First-principles data

r²SCAN+U run on Rb3CuO3 (P21/c) finished: formation enthalpy = -1.18 eV atom⁻¹